Computed values

[PBEsol] Li₃TaSSe₃ [R3m]: heat of formation = -1.02 eV/atom
[r²SCAN] TaTi₃C₂N₂ [P3m1]: heat of formation = -1.07 eV/atom
[MS-PBEl] Hf₂GeN [P6₃/mmc]: heat of formation = -1.11 eV/atom
[rVV10] Sc₆S₂Se₂Te₅ [C2/m]: heat of formation = -1.43 eV/atom
[PBEsol] TiIrRhCd [F-43m]: heat of formation = -0.47 eV/atom
[HSE06] Ca₂Br₃F [Pn3̄m] (remark: doubtful: it includes the strain energy of another functional's geometry): heat of formation = -2.43 eV/atom
[r²SCAN] AgHg₂GaTe₄ [I4̄2m]: heat of formation = -0.27 eV/atom
[r²SCAN] Al₄N₃P [P3m1]: heat of formation = -1.14 eV/atom
[N12] Co5PtNi2 [I4/mmm]: heat of formation = -0.01 eV/atom
[SCAN] CuGaSeTe [I2₁2₁2₁] (remark: doubtful: it includes the strain energy of another functional's geometry): heat of formation = -0.38 eV/atom
[HSE06] CaAgO₂ [C2/m]: heat of formation = -1.53 eV/atom
[PET-OMAD-S (machine-learned potential)] TlInTeS₄ [I4̄]: heat of formation = -0.22 eV/atom
[r2SCAN+SOC] VZn₃Ga₃ [R3̄m]: heat of formation = -0.12 eV/atom
[LDA] V₂MoAl [P4₂/mmc]: heat of formation = -0.17 eV/atom
[LDA] Cd5SSe4 [R3m]: heat of formation = -0.55 eV/atom
[r2SCAN+D3(BJ)-ATM] ordered Sr₁.₅Ca₀.₅NF [R3̄m] (remark: doubtful: it includes the strain energy of another functional's geometry): heat of formation = -2.16 eV/atom